When SrMn2P2 (I4/mmm) (temperature: 300 K) is calculated with r²SCAN, the cubic force at classical thermal amplitudes (% of harmonic) is 20, the percentage share of four-phonon interactions in the scattering of heat-conducting phonons is 14 and the percentage contribution of tunneling to thermal conductivity is 2. When Ca2ZnN2 (I4/mmm) (temperature: 600 K) is calculated with r²SCAN, the phonon frequency below which 50% of the heat is carried is 103 cm-1 and the phonon frequency below which 90% of the heat is carried is 259 cm-1.